First-principles data

the reaction NiCl2* → NiCl* + Cl* on Ni/Si-terminated NiSi(111) precovered with 2.6 H per nm² (1.16 nm² cell) was studied in rev-vdW-DF2 (remark: the layer rearranges into a higher form than its reference, and a lower one may exist), where its Ni-Cl separation at the saddle point for the dissociating bond equals 3.16 Å, its TS imaginary mode frequency with a frozen slab (absolute value) equals 92 cm⁻¹, its net charge on the adsorbate at the saddle point (Bader partitioning) equals -1.21 e and its zero-point energy contribution to the forward activation barrier equals -0.01 eV.